Sc3Ga5O12 in Ia-3d, cubic, N_{O} defect by HSE06 (remark: further charges may be stable) → transition level above valence band (+3/+2) 1.01 eV, transition level below conduction band (+3/+2) 4.43 eV, transition level above valence band (+2/+1) 1.71 eV, transition level below conduction band (+2/+1) 3.73 eV, transition level above valence band (+1/-1) 2.29 eV, transition level below conduction band (+1/-1) 3.16 eV
Nb2Ir2InSb in I-42d, tetragonal, (0 0 1) slab, terminated by 2 Ir, with Nb2InSb beneath, from the bulk band edges by r2SCAN → ionization potential 4.69 eV
MgSn(BO3)2 in R-3, rhombohedral, (01-12) slab, terminated by half a layer of O, with half a layer of B2O2, half a layer of O and MgSn beneath, from the bulk band edges by HSE06 → ionization potential 9.47 eV
MgBeS2 in I-42d, Mg vacancy by r2SCAN with HSE06 band edges → transition level above valence band (+2/0) 1.02 eV, transition level below conduction band (+2/0) 3.16 eV, transition level above valence band (-1/-2) 2.11 eV, transition level below conduction band (-1/-2) 2.07 eV
diamond cubic Si in Fd-3m, S on Si's site next to interstitial C by HSE06 (remark: S_Si–C_i(0) can rearrange into a lower defect; S_Si–C_i(0) has rearranged away from the named sites; S_Si–C_i can rearrange into a lower defect) → transition level above valence band (+1/0) 0.16 eV, transition level below conduction band (+1/0) 0.98 eV
Pd3Te2 in R32, rhombohedral, (11-20) slab, terminated by half a layer of Pd, with 2 Pd beneath by r2SCAN → work function 4.75 eV
KCN in Pmmn, (010) surface, ending in KCN over KCN by r2SCAN → outer atoms move out from slab middle (K) -0.05 Å, outer atoms move out from slab middle (C) 0.09 Å, outer atoms move out from slab middle (N) -0.10 Å
chalcopyrite In0.5Ga0.5P in I-42d, tetragonal, V_{In} defect by HSE06 → transition level above valence band (+3/+1) 0.47 eV, transition level below conduction band (+3/+1) 1.50 eV, transition level above valence band (-2/-3) 1.19 eV, transition level below conduction band (-2/-3) 0.78 eV
In2TeSe in P-6m2, In and Te on each other's sites, charge: 0 by r2SCAN+rVV10 (remark: ends as another defect, in which an exchanged atom lies far from the site that it was given) → energy to exchange two nearby atoms 2.01 eV
DyCuAs2 in P4/nmm, tetragonal, (1 0 0) slab, DyCuAs2-terminated, with DyCuAs2 beneath by r2SCAN → surface energy 1.23 J/m²
HfSe2.667S0.333 in P21/m, monoclinic, substitutionally disordered alloy by r2SCAN+rVV10 → mean nearest neighbour distances (Hf–Se) 2.78 Å, mean nearest neighbour distances (Hf–S) 2.72 Å, mean nearest neighbour distances (Se–Se) 2.36 Å, mean nearest neighbour distances (Se–S) 2.23 Å, mean nearest neighbour distances (S–S) 2.09 Å
Gd2ZnO4 in C2/m, (100) surface, ending in O over O and Gd by r2SCAN → moment within spheres of topmost atoms (Gd) 6.83 μB
Co2MnGe0.5Sn0.5 in Fm-3m, cubic, substitutionally disordered alloy by r2SCAN → formation energy -0.19 eV per atom
Sc2Se3 (scandium(III) selenide) in C2/c, monoclinic, (1 0 -1) slab, Sc2Se3-terminated, with Sc2Se3 beneath, from the bulk band edges by r2SCAN → electron affinity 4.56 eV
titanite (calcium titanium silicate) in C2/c, monoclinic, V_{Ca} defect by HSE06 → transition level above valence band (+1/-2) 1.35 eV, transition level below conduction band (+1/-2) 3.34 eV
forsterite (magnesium orthosilicate) by r2SCAN → formation energy -3.08 eV per atom [experiment: formation enthalpy -2174.4 kJ/mol (forsterite, 298 K, assessed for consistency with phase equilibria)]
Sc2Zr2O7 in C2/m, monoclinic, (0 0 1) slab, terminated by half a layer of Sc, with 2 O beneath by r2SCAN → filled surface states above valence top 0.18 eV, tensile surface stress averaged over directions 1.0 N/m
Ba3SiO5 (tribarium silicate) in I4/mcm, tetragonal, barium vacancy migration, ion charge: 2, path: the easiest by HSE06 on a learned potential's paths → migration barrier 1.14 eV
ordered Mg0.8Zn0.2O in C2/m, monoclinic, Mg_{Zn} defect, in the growth that favours it most by r2SCAN with HSE06 band edges (remark: Its formation energy is below zero at every Fermi level, so either the crystal takes up this defect in bulk, or a competing phase that would limit it isn't listed) → formation energy with Fermi level in mid gap -0.28 eV
ferroelectric orthorhombic hafnium oxide, Al_{Hf}–Ta_{Hf} center by HSE06 (remark: some electrons of Al_Hf–Ta_Hf(-8) may be the host's own; Al_Hf–Ta_Hf(-8) may not be converged; some electrons of Ta_Hf(-5) may be the host's own; Ta_Hf(-5) may not be converged) → binding energy (positive if they attract) (Fermi level at the conduction band's bottom) -0.05 eV
Li8N2Te in I41md, tetragonal, C_{N} defect by r2SCAN with HSE06 band edges → transition level above valence band (+1/0) 0.77 eV, transition level below conduction band (+1/0) 2.62 eV, transition level above valence band (0/-1) 1.96 eV, transition level below conduction band (0/-1) 1.43 eV
CoNbO4 in C2/m by r2SCAN → formation energy -2.20 eV per atom
SrO2 (strontium peroxide) in Pnma, orthorhombic, H_{i} defect, in equilibrium with the phases into which the crystal would decompose by r2SCAN with HSE06 band edges (remark: further charges may be stable) → formation energy with Fermi level in mid gap -0.02 eV
CaF2-type cobalt disilicide, (1 1 1) slab, Si-terminated, with Co beneath by r2SCAN → tensile surface stress averaged over directions 0.7 N/m